H/Si(100)-(2×1) (1 H per dimer atom) + HCl (3.4 nm⁻²), recoil ejection of H from the surface, kick along the outward normal to the H atom, which has 1 H-Si bond to the surface and lies 2.10 Å below the highest atom, 1.18 nm² cell at 0 K; r2SCAN molecular dynamics (remark: this method missed its lab check on differences between elements' cohesive energies; from the kinematics of one elastic head-on hit from behind, so not a sputtering threshold); He ion energy required to give the threshold recoil in a head-on elastic collision 5.62 eV; Ne ion energy required to give the threshold recoil in a head-on elastic collision 19.9 eV; Ar ion energy required to give the threshold recoil in a head-on elastic collision 37.6 eV; Kr ion energy required to give the threshold recoil in a head-on elastic collision 76.9 eV; Xe ion energy required to give the threshold recoil in a head-on elastic collision 120 eV; threshold incident electron energy E_th for knock-on ejection 1.66 keV